Computed values

When sulvanite-type Cu3VSe4 is calculated with r2SCAN, the V/N is 21.8 Å^3/atom.